Calculated properties

Q: What does GGA-PBE give for ordered In0.75Ga0.25As (P3m1) (remark: doubtful: the cell and its end members may not have kept one structure)?
A: The alloy formation enthalpy from the P63mc parent compounds InAs and GaAs is 20.98 meV per atom.